* unmodified copper (110), ordered monolayer of the carboxylic acid C5H10O2 (R-COOH → RCOO* + ½ H2, R = butyl), 5.58 molecules per nm², 1 per cell: r²SCAN+rVV10 on rev-vdW-DF2 geometries (remark: not checked against measurements) substrate work function before coating 4.55 eV
* unmodified molybdenum (110), ordered monolayer of the alcohol C10H5F17O (R-OH → RO* + ½ H2, R = 1H,1H,2H,2H-perfluorodecyl), 2.38 molecules per nm², 1 per cell: optB88-vdW on rev-vdW-DF2 geometries (remark: not checked against measurements; noisy by about 0.05 eV) substrate work function before coating 4.85 eV
* unmodified iridium (111), ordered monolayer of the alkyne C8H6 (R-C≡CH → RCC* + ½ H2, R = phenyl), 5.24 molecules per nm², 2 per cell: BEEF-vdW on rev-vdW-DF2 geometries (remark: not checked against measurements) substrate work function before coating 5.71 eV
* unmodified aluminum (111), ordered monolayer of the thiol C12H26S (R-SH → RS* + ½ H2, R = dodecyl), 4.84 molecules per nm², 1 per cell: rev-vdW-DF2 (remark: not checked against measurements) substrate work function before coating 4.32 eV